Simulation summary

[RPBE//r²SCAN+rVV10] Ge(110) with a full top-site H termination (one H per top Ge atom) after adsorbing 0.7 HCl per nm², removal of one surface atom as GeCl(g), 1.36 nm² supercell (remark: not checked against measurements; a rebuilt layer, which a real surface needn't reach; an upper bound): energy cost of removal at the easiest site found, with any ligands abstracted from the surface = 3.13 eV
[DFT-r2SCAN] K_Zr substitutional defect in amorphous ZrB2, arithmetic mean over sites (remark: not checked against measurements; a learned potential made the glass): substitution energy relative to bulk K and bulk Zr = 5.00 eV
[r²SCAN+rVV10] amorphous SiOCN with 11% H (modelled as Si40O40N18C10H14), reaction Si-C + HBr → Si-Br + H-C of one molecule with one Si-C bond, at one 1.86 Å bond picked as typical, with the attacked Si bonded to 2 O, 1 N and 1 C, and the leaving C to 2 H and 2 Si at angles of 109°, 110° and 112° to the bond (remark: the glass is a bond-switching model): computed E_g (Γ point, unreacted cell without the molecule) = 4.68 eV, computed Γ–Γ gap of the periodic cell at the reactant-complex geometry = 4.67 eV, computed E_g (supercell, Γ, product state) = 4.58 eV
[r²SCAN molecular dynamics] Cu(110) without adsorbates, recoil ejection of Cu from the surface, Cu in the outermost position with 7 Cu–Cu bonds to the surface, given a kick 50° off the outward normal in a randomly chosen open azimuth, supercell area 0.72 nm², 0 K (remark: not checked against measurements): residual outward E_k of escaped Cu (est., E_recoil = 11.49 eV) = 0.25 eV, residual outward E_k of escaped Cu (est., E_recoil = 12.12 eV) = 0.48 eV
[HSE06 on r²SCAN+rVV10 geometries] tetragonal (P42/nmc) phase of Hf0.5Zr0.5O2 doped with Zn on 3.12% of cation sites, with 1.56% of the O sites vacant for charge compensation, polar-phase (111) in-plane lattice, ε_∥ = +2%, this phase in its lowest-energy epitaxial orientation, single quasirandom Zr16Hf15ZnO63 supercell (remark: not checked against measurements; the tetragonal cell is distorted, and is tetragonal only on average): HOMO offset relative to the polar Pca2_1 film, with levels aligned at the anions = -0.16 eV, conduction-band-minimum shift from the polar Pca21 film's value, anion-aligned = 0.41 eV
[PBE0-D3(BJ)//ωB97X-D3(BJ)] the gas-phase protolysis Cu(iPr-amd) + HN(CH3)2 → Cu(N(CH3)2) + HiPr-amd, HiPr-amd: N,N'-diisopropylacetamidine, iPr-amd: N,N'-diisopropylacetamidinate (remark: the same calculation in ωB97M-V missed its lab check on activation energies; the saddle lies below the separated products): activation enthalpy ΔH‡ at 298 K for the singlet pathway from isolated reactants = -94.4 kJ mol⁻¹
[DFT-r2SCAN] non-crystalline Ga-Zn oxide of metal composition Ga:Zn = 1:2, Zn atom (bonded to 4 O; 2.81 Å from the defect) at interstitial H (charge +1; as a hydroxyl; nearest metals Zn at 2.5 Å, Zn at 2.5 Å, Zn at 2.5 Å, Zn at 2.8 Å and Zn at 2.8 Å) (remark: not checked against measurements; a learned potential made the glass; without the cell's charged background, about 0.2 eV higher per unit of positive charge; with the core hole its sign may differ): Zn 1s binding energy shift in the initial-state approximation, relative to the Zn mean in the pristine film = 0.33 eV, Zn 1s binding energy shift in the initial-state approximation, relative to the same atom without the defect = 0.07 eV
[r²SCAN on HSE06 geometries] m-zirconia, F–Ga complex (F_i–Ga_Zr), charge -1, spin 1/2, about C1 symmetry, nucleus: Zr with 7 O at 2.09 to 2.29 Å and 1 F at 2.15 Å, 2.22 Å from the atom with the most spin (remark: this charge is never the stable one; the isotropic part lacks core polarization; in a test radical the isotropic part was over 25% off the all-electron value): anisotropic component (A∥ − A_iso)/2 of the ⁹¹Zr hyperfine tensor = 0.72 MHz
[LC-ωPBE-D3(BJ)/SMD//B3LYP-D4] aqueous Cd–Te oxidation reaction between H2O2 and the Cd(OH)(H2O)2–TeH molecular cluster model of CdTe, 3 further explicit waters, etchant at 1 mol/L, a second alternative to the lowest path found, multistep oxidation (remark: this method missed its lab check; rough, as a constrained structure stands in for a saddle; the metal has fewer neighbors than in many solids, so may react far more easily than its film; the metal may hold too few waters; ωB97M-V's barriers on metals are below measured ones): ΔG‡ at 25 °C (maximum rise in G from the reactants or any prior minimum) = 132.5 kJ mol⁻¹
[rev-vdW-DF2 on r²SCAN+rVV10 geometries] Ta2O5 with an amorphous structure, reaction Ta-O + H2S → Ta-SH + H-O of one molecule with one Ta-O bond, attack at the Ta of one TaO6 unit, 2.02 Å bond taken as typical, leaving O shared by 2 Ta with a bridging angle of 167° (remark: barely checked against measurements; a learned potential made the glass; probably about 0.2 eV too low, to judge by coupled cluster on molecules; the search is unsure in glasses with a metal; the attacked bond doesn't fully break): energy of the transition state with respect to the separated reactants (free molecule and glass) = 2.51 eV
[DFT-r2SCAN] Cl-doped anatase TiO2 (I41/amd) with 1.56% of the O sites substituted (9.1×10²⁰ cm⁻³), periodic array of neutral dopants, at the undoped r2SCAN lattice, site symmetry m (remark: not checked against measurements; another form is close in energy, and other methods may prefer it): c-axis lattice strain upon cell relaxation = -0.174 %, eigenstrain perpendicular to the c axis = 0.477 %, fractional lattice constant change divided by dopant number density = 2.84 Å3, computed E_g(strained) − E_g(unstrained) for the dopant-induced lattice strain alone = -0.036 eV
[DFT-HSE06] diamond cubic silicon (Fd-3m), Cl–Sn complex (Cl_i–Sn_Si), total magnetization (μB): 0 for q = +1, 1 for q = 0 (remark: the pair isn't bound at some charges; depends on the cell's size; from an extrapolated curve; such values missed their lab check): E(q = 0, R_eq of q = +1) − E(q = 0, R_eq of q = 0) = 0.03 eV, Huang–Rhys factor S for relaxation in charge state 0 from the geometry of charge state +1 = 2.4
[dielectric-dependent range-separated hybrid r²SCAN] Zn_S in free-standing monolayer 2H-MoS2: equilibrium charge state at midgap = 0.00 e, maximum stable charge state = 1 e, lowest accessible stable charge state q = -1 e
[DFT-r2SCAN] carbon-doped P6₃mc AlN with 1.39% substitution on the aluminum sublattice (6.7×10²⁰ dopant atoms/cm³), periodic array of neutral dopants, at the undoped r2SCAN lattice, site symmetry m (remark: not checked against measurements; another form is close in energy, and other methods may prefer it): average relative change in lattice parameter for an unconstrained cell = -0.136 %, c-axis lattice strain upon cell relaxation = -0.279 %, eigenstrain perpendicular to the c axis = -0.065 %, fractional lattice constant change divided by dopant number density = -2.04 Å3, computed E_g(strained) − E_g(unstrained) for the dopant-induced lattice strain alone = 0.026 eV
[harmonic transition-state theory on optB88-vdW//rev-vdW-DF2] the reaction Al(acac)(CH3)* → Al(acac)* + CH3* on Al-terminated Ni2Al3(10-11), acac: acetylacetonate (remark: the same calculation in rev-vdW-DF2 missed its lab check on barriers; only an estimate, as no saddle converged): log10 k_fwd (s⁻¹) at 200 °C = 2.5, log10 k_fwd (s⁻¹) at 300 °C = 4.3, log10 k_fwd (s⁻¹) at 400 °C = 5.5, log10 of the reverse rate constant in s⁻¹ at 300 °C, per site at unit coverages = 6.9
[r²SCAN+rVV10//rev-vdW-DF2] reaction Si3H8* → SiH3SiHSiH3* + H* on Si-terminated NbSi2(10-12) precovered with 7.8 CH3 per nm², supercell area of 1.53 nm² (remark: not checked against measurements; the surface itself rearranges; it may split as it lands; the layer rearranges into a higher form than its reference, and a lower one may exist; an adsorbed state may be short-lived; may include a further rebuilding of the surface): ΔE of reaction with adsorbates at infinite separation = 0.44 eV
[DFT-r2SCAN] non-crystalline In-Zn oxide of metal composition In:Zn = 1:2, O atom (neighbours Zn at 1.93 Å (which has 4 O), In at 2.05 Å (5 O), In at 2.13 Å (6 O); 3.23 Å from the defect) at an O vacancy (charge +2; the missing O was bonded to 3 Zn; nearest metals Zn at 2.1 Å, Zn at 2.2 Å, Zn at 2.8 Å, Zn at 2.8 Å and Zn at 3.2 Å) (remark: such values missed their lab check; a learned potential made the glass): ¹⁷O quadrupole coupling constant (C_Q) = 3.20 MHz, asymmetry parameter η of the electric field gradient tensor = 0.54
[rev-vdW-DF2] reaction MoCp2Cl2* → MoCpCl2* + (Cp)* on Mo(110) precovered with 6.8 Cl per nm², supercell area of 1.75 nm² (remark: this method missed its lab check on clean surfaces' barriers; the path may rise further; any barrier to entering the layer is left out; only an estimate, as no saddle converged): E_TS − E(gas-phase reactant) = -0.17 eV
[DFT-r2SCAN] amorphous In-Ga oxide (In:Ga = 1:1), 11 non-hydroxyl O atoms (those within 4 Å of the defect) at interstitial H (charge -1; as a hydroxyl; nearest metals Ga at 2.5 Å, In at 2.5 Å, In at 2.7 Å, In at 2.7 Å and In at 2.8 Å) (remark: not checked against measurements; a learned potential made the glass; it may ionize in a larger cell; metals trap two of the electrons, and in HSE06 such forms are almost never as stable as charge +1; includes a lasting rearrangement of the glass; without the cell's charged background, about 0.2 eV higher per unit of positive charge): average initial-state O 1s BE shift vs. the same atoms in the defect-free cell = 0.27 eV
[PBEsol on HSE06 geometries] cubic diamond (carbon), C–As complex (C_i–As_C), charge +2, spin 1/2, about Cs symmetry, nucleus: C with 4 C at 1.35 to 1.55 Å, 2.3 Å from the atom with the most spin: ¹³C Fermi contact term a = 34.8 MHz, anisotropic ¹³C HFC A_aniso (A∥ = A_iso + 2A_aniso) = 3.19 MHz, net spin within the atom's Voronoi cell = 0.021 electrons
[DFT-HSE06] GaAlSb2 (P-4m2), As on Ga's site, an ordered alloy: closest arsenic–antimony distance, charge state +2 = 2.68 angstrom, displacement of As from the lattice site in charge state +2 = 0.01 angstrom
[r²SCAN on r²SCAN+rVV10 geometries] clean anatase-TiO2(101) slab, F atom (bonded to H, and to Ti of the surface; donating an H bond to O) of intact adsorbed HF, at a coverage of 0.86/nm²: ground-state Bader charge of F = -0.80 e, Bader atomic charge q(F) in the core-hole final state, hole charge counted = -0.03 e, extra electrons in the adsorbate's Bader volumes with the core hole relative to the ground state (overestimate of charge transfer) = 0.17
[ωB97X-D3(BJ)] reaction intermediate along the gas-phase insertion pathway from TiCl4 and GeH2 to Ti(GeH2Cl)Cl3, S = 0, old bonds retained and new bonds formed, not on the reaction path: S − ΣS(free reactants) at 298 K, 1 bar = -152.6 J/(mol K), length of the additional Ti-H bond between the two reactants = 1.97 angstrom, Ti-H MBO (additional reactant–reactant bond) = 0.32, total Hirshfeld charge of the reactant 1 fragment = -0.15 e
[ωB97M-V/SMD//B3LYP-D4] the first intermediate in the aqueous cleavage of the Si-N bond of Si(NH2)3-NH2 (a cluster model of silicon nitride) by NH3, 3 further explicit waters, etchant at 1 mol/L, associative path; at this point: adduct: Wiberg bond index of the Si–N bond to the leaving group = 0.72, intrinsic atomic orbital (IAO) charge on the Si center = 1.68 e, net atomic charge of the leaving N from IAO population analysis = -1.00 e